Computed values

crystal  space group  case  method  remark  result
TaIr3Al2  P63/mmc  -  r2SCAN+rVV10+SOC  -  DOS near E_F (about ±0.4 eV) 0.403 states/eV per atom
InNbF5  Imma  -  vdW-DF-cx  -  DOS near E_F (about ±0.4 eV) 0.436 states/eV per atom
Sn3CuPd2  R-3c  -  WC  -  DOS near E_F (about ±0.4 eV) 0.455 states/eV per atom
NaCa3Ta4N8  R-3m  uniaxial strain ε = -1.5% along [11-20]  DFT (r2SCAN)  -  DOS near E_F (about ±0.4 eV) 0.277 states/eV per atom; elastic strain energy 3.495 meV atom⁻¹; tension-positive uniaxial stress -6.117 GPa
Cu3AgPb2Te6  P1  -1.5% uniaxial strain along [001]  DFT (PBEsol)  -  DOS near E_F (about ±0.4 eV) 0.519 states/eV per atom; elastic strain energy 0.769 meV atom⁻¹; tension-positive uniaxial stress -0.531 GPa
Sc6CoZn5  Immm  -  SG4  -  DOS near E_F (about ±0.4 eV) 0.716 states/eV per atom
RhIn3  P42/mnm  at 2 GPa  DFT (LDA)  -  DOS near E_F (about ±0.4 eV) 0.332 states/eV per atom
Ta2SnS6  C2/m  -  rVV10  -  DOS near E_F (about ±0.4 eV) 0.151 states/eV per atom
SrRuCoO6  P-31m  -  BEEF-vdW  -  DOS near E_F (about ±0.4 eV) 0.560 states/eV per atom; spin polarisation of the electronic states near the Fermi level -33.36 %; largest atomic spin magnetic moment 1.078 Bohr magnetons
Fe10SnPb  C2/m  -  mBEEF  -  DOS near E_F (about ±0.4 eV) 0.653 states/eV per atom; spin polarisation of the electronic states near the Fermi level -46.36 %; largest atomic spin magnetic moment 2.831 Bohr magnetons
VWMoPd  P4mm  ordered, space group P4mm, 29% unlike pairs  hybrid DFT (HSE06)  -  DOS near E_F (about ±0.4 eV) 0.484 states/eV per atom
Cs2CrClBr5  I4mm  ferromagnetic configuration  MGGAC  -  DOS near E_F (about ±0.4 eV) 1.131 states/eV per atom; spin polarisation of the electronic states near the Fermi level 41.37 %; largest atomic spin magnetic moment 2.818 Bohr magnetons
InBi4Se7  P-3m1  +1% equibiaxial strain in (0001)  DFT (LDA)  doubtful: the average over energy may be far from the value at the Fermi level itself, and can even change the other way  DOS near E_F (about ±0.4 eV) 0.249 states/eV per atom
Pt4ZnO8  R-3m  -  DFT (r2SCAN)  -  DOS near E_F (about ±0.4 eV) 0.452 states/eV per atom
Sc6Ru3Ir2  Immm  -  DFT (r2SCAN)  -  DOS near E_F (about ±0.4 eV) 0.546 states/eV per atom; VRH shear modulus G 48.62 GPa; Hill-averaged Young's modulus 130.1 GPa; Poisson's ratio (Voigt–Reuss–Hill average) 0.338; polycrystalline P-wave velocity 4.934 km s⁻¹; polycrystalline shear wave velocity 2.441 km s⁻¹
Cr2FeCo9N3  P-3m1  -  MS-B86bl  -  DOS near E_F (about ±0.4 eV) 0.592 states/eV per atom; spin polarisation of the electronic states near the Fermi level 8.94 %; largest atomic spin magnetic moment 3.307 Bohr magnetons
Zr2WReS8  Pmm2  -  r2SCAN+rVV10  -  DOS near E_F (about ±0.4 eV) 0.361 states/eV per atom
Co6NiPd  Pm  ordered, space group Pm, 67% unlike pairs  DFT (r2SCAN)  -  DOS near E_F (about ±0.4 eV) 0.781 states/eV per atom; spin polarisation of the electronic states near the Fermi level -67.15 %; largest atomic spin magnetic moment 1.961 Bohr magnetons; energy relative to the ordered Pmm2 structure -2.196 meV atom⁻¹
D022 CrNi3  -  -  DFT (PBEsol)  -  DOS near E_F (about ±0.4 eV) 1.206 states/eV per atom; largest atomic spin magnetic moment 1.453 Bohr magnetons; MAE (positive for easy axis) -0.035 meV atom⁻¹; magnetocrystalline anisotropy energy density (positive for an easy axis) -0.535 MJ/m³; orbital magnetic moment of the most magnetic element 0.007 Bohr magnetons
Tl2CdPbS4  P42/mcm  -  DFT (PBEsol)  -  DOS near E_F (about ±0.4 eV) 0.414 states/eV per atom; energy relative to the ordered I-42m structure 57.65 meV atom⁻¹
Zr2WTi2C5  R-3m  at 12 GPa  hybrid DFT (HSE06)  -  DOS near E_F (about ±0.4 eV) 0.168 states/eV per atom
FeTl3  P42/mnm  -  DFT (PBEsol)  -  DOS near E_F (about ±0.4 eV) 0.551 states/eV per atom; spin polarisation of the electronic states near the Fermi level -2.53 %; largest atomic spin magnetic moment 2.294 Bohr magnetons
Sr2AgHgBi2  P3m1  +0.75% equibiaxial strain in (0001)  DFT (PBEsol)  -  DOS near E_F (about ±0.4 eV) 0.326 states/eV per atom; elastic strain energy 0.750 meV atom⁻¹; half-trace of the in-plane stress tensor (compression negative) 0.324 GPa
HfMoSeTe3  P-6m2  -  r2SCAN+rVV10  -  DOS near E_F (about ±0.4 eV) 0.314 states/eV per atom